First-principles data

Compound & Space group & System & Method & Magnetic moment of Rh (at the transition state) [μB] & Relaxation volume (at the transition state) [Å³] & Shortest Rh-Al distance (at the transition state) [Å] & Shortest Rh-V distance (at the transition state) [Å] \\
\hline
vanadium aluminum carbide & P6$_{3}$/mmc, hexagonal & Rh hopping between interstitial positions & r²SCAN & 0 & 17.2 & 2.19 & 2.42 \\